DFT results

Cu2GeS2Se (space group No. 44), (010) facet, t_film = 16.8 Å by r²SCAN → surface energy 0.41 J/m2
Sr2Pt3AgGe4 (space group C222), Si substituting for Ge (site 3 of 3), 1 in 12 by HISS → DOS within ~0.4 eV of EF 0.337 states/eV per atom